DFT results

gas-phase dissociative ionization e⁻ + EtCpH → EtCp + H⁺ + 2 e⁻, parent molecule: 1-ethylcyclopentadiene by ωB97M-V//ωB97X-D3(BJ) -> thermochemical threshold energy at 0 K 16.84 eV